First-principles data

Q: What does PBEsol give for In₂BPAs₂ [Imm2, no. 44]?
A: The cell volume per atom is 22 Å³/atom.

Task: estimate the r²SCAN result for Pd substituting for Ni in hcp Ni [P63/mmc] (1 in 36).
Answer: unit-cell parameter a 2.453 Å, lattice constant c 4.097 Å, average bond length at the dopant site (12 nearest neighbors) 2.521 Å and lattice volume change on a per-atom basis 1.436 %

Q: What does r²SCAN give for the neutral Sc vacancy in ScRh₃B₂ [P6/mmm, no. 191] (36-atom simulation cell)?
A: The mean density of states in a window of roughly ±0.4 eV centred on E_F is 0.393 states/eV per atom.

Q: What does AM05 give for a neutral Te-on-Ga antisite (next to 1 In, 1 Se and 2 Te) in a sheet of In6Ga2TeSe7 (32-atom cell)?
A: The total magnetic moment per cell is 1 μ_B and the maximum atom-resolved spin moment is 0.421 μ_B.

Task: estimate the r²SCAN result for Ru at the Al position in Pt₃Al [I4/mcm, no. 140] (1 of 8 replaced).
Answer: unit-cell parameter a 5.506 Å, lattice constant c 7.819 Å, average bond length at the dopant site (12 nearest neighbors) 2.771 Å and lattice volume change on a per-atom basis 0.420 %

Q: What does PBEsol give for Mg₃Y₃CuSi₂ [P-62m, no. 189]?
A: The minimum optical phonon frequency ω_min at the Γ point (imaginary modes negative) is 116.5 1/cm.

Task: estimate the r²SCAN+rVV10 result for a neutral Pb-on-Zr antisite defect in PbZrO₃ [Imma, no. 74] (30-atom simulation cell, with respect to the elemental phases).
Answer: energy of formation 8.3 eV

Q: What does Stillinger-Weber (force field) give for ordered Hg₀.₇₅Zn₀.₁₂₅Cd₀.₁₂₅Te [P1, no. 1]?
A: The isotropic shear modulus μ (Hill approximation) is 15.84 GPa, the VRH-averaged elastic modulus E is 42.41 GPa, the highest phonon frequency at q = 0 for the cell used in the calculation is 247.2 1/cm, the mixing energy relative to Hg₃ZnTe₄ and Hg₃CdTe₄ in the Pc structure is 0.482 meV per atom, the Voigt-Reuss-Hill Poisson ratio ν_VRH is 0.338 and the longitudinal wave velocity of the polycrystalline aggregate is 2.932 km s⁻¹.

Q: What does r²SCAN+SOC give for a Mg₄In₄Sn(001) slab [I4/mmm, no. 139] (t_film = 8.8 Å)?
A: The mean density of states in a window of roughly ±0.2 eV centred on E_F is 0.417 states/eV per atom.

Q: What does r²SCAN+D3(BJ) give for a sheet of ZrP2O6F2 [P-3m1] (2 layers)?
A: The calculated bandgap is 4.9 eV.

Q: What does PBEsol give for Sn4GeTe5 [I4]?
A: The formation energy is -0.2 eV per atom.

Q: What does r²SCAN give for Mg substituting for Ti in Ti2InN [P63/mmc] (1 in 16)?
A: The mean density of states in a window of roughly ±0.4 eV centred on E_F is 0.492 states/eV per atom.

Q: What does HISS give for a BaPd₂Ga(10-10) slab [P6₃/mmc, no. 194] (t_film = 11.4 Å)?
A: The calculated bandgap is 0.0 eV.

Task: estimate the MS-B86bl result for In at the Au position (12-fold site) in Sr₂Pd₅Au₅ [Pmmm, no. 47] (1 of 10 replaced) (remark: doubtful: it includes the strain energy of another functional's geometry).
Answer: energy of substitution -0.5 eV

Q: What does PBEsol give for a Ca₃Pt₂Au(010) slab [Cmmm, no. 65] (t_film = 14.7 Å)?
A: The surface formation energy is 0.8 J m⁻².

Task: estimate the PBEsol result for MgCd3Zn2Te6 [Cm].
Answer: m_h* (harmonic average over directions) 0.227 m_e

Task: estimate the LDA result for Sr4AsPClBr [P2/m].
Answer: cell volume per atom 29 Å³/atom

Q: What does PET-OMat-S (machine-learned potential) give for Ni7GaAs2 [I4/mmm]?
A: The minimum optical phonon frequency ω_min at the Γ point (imaginary modes negative) is 97.94 1/cm.

Task: estimate the HSE06 result for a ScCuOS(11-20) slab [R-3m, no. 166] (t_film = 9.0 Å).
Answer: average nearest-neighbor distance 2.126 Å, extent of the slab's atomic coordinates along the surface normal 8.476 Å and shortest interatomic distance d_min 1.987 Å

Q: What does MACE-MPA-0 (machine-learned potential) give for As at the P position (site 3 of 3) in ordered In₀.₂Al₀.₈P₀.₆Sb₀.₄ [Cm, no. 8] (1 of 9 replaced)?
A: The energy of substitution is 0.2 eV.

Q: What does r²SCAN give for a neutral Ti-on-Sb antisite defect (next to 10 Ti) in Ti₁₀PtSb₅ [I422, no. 97] (32-atom simulation cell)?
A: The mean density of states in a window of roughly ±0.4 eV centred on E_F is 0.893 states/eV per atom.

Q: What does r²SCAN+rVV10 give for I substituting for S (site 2 of 3) in Ag3PS4 [Pmn21] (1 in 16)?
A: The energy of substitution is 0.9 eV.

Task: estimate the PBEsol result for Ag at the Pd position (next to 2 Co, 5 Ni and 5 Pd) in Co₂Pd₃Ni₃ [Cm, no. 8] (1 of 9 replaced).
Answer: mean density of states in a window of roughly ±0.4 eV centred on E_F 1.224 states/eV per atom, spin polarisation of the electronic states near the Fermi level -64.39 %, total magnetic moment per cell 19.11 μ_B and maximum atom-resolved spin moment 1.869 μ_B

Q: What does PBEsol give for TaNi₂Al₅ [I4/mmm, no. 139] (remark: without LO-TO splitting)?
A: The highest optical phonon frequency at Γ is 371 1/cm.